DFT results

r2SCAN+D4 predicts that Sr2CdPAs(100) (space group Cmc21, orthorhombic) (8.7 Å slab) has a computed min. direct gap of 0.772 eV.
WC predicts that Na2Nb2Se3S(11-20) (space group P3m1, trigonal) (8.7 Å slab) has a computed min. direct gap of 0.702 eV.
DFT-HSE06 gives Ag2CdSiSeTe3(010) (space group Cm, monoclinic) (13.1 Å slab) a computed min. direct gap of 1.489 eV.
DFT-HSE06 predicts that the (010) surface of Cs2Sb (space group Pnma) (9.5 Å film) (remark: doubtful: the gap is so narrow that the bands may be crossed or inverted) has a computed min. direct gap of 0.159 eV.
DFT (LDA) gives boron monoselenide (space group Fmm2, orthorhombic) a computed min. direct gap of 2.923 eV.
DFT-PBEsol gives the (100) surface of KAuCl2 (space group C2/m) (12.2 Å film) a computed min. direct gap of 3.737 eV.
DFT-HSE06 gives HgZn4S2Te3(11-20) (space group R3m, rhombohedral) (4.1 Å slab) a computed min. direct gap of 3.114 eV.
DFT-HSE06 gives Ga2PBi(110) (space group I-42d, tetragonal) (8.3 Å slab) a computed min. direct gap of 1.587 eV.
DFT-HSE06 gives InAuAs2(010) (space group C2/m, monoclinic) (3.7 Å slab) a computed min. direct gap of 0.671 eV.
DFT-HSE06 gives the (10-10) surface of FrSnAs (space group P63mc) (3.7 Å film) a computed min. direct gap of 1.216 eV.
r2SCAN+SOC predicts that HgZnS2(010) (space group Pna21, orthorhombic) (7.9 Å slab) has a computed min. direct gap of 1.980 eV.
DFT-PBEsol gives the (010) surface of Sr2CaP4 (space group Fdd2) (4.3 Å film) a computed min. direct gap of 1.385 eV.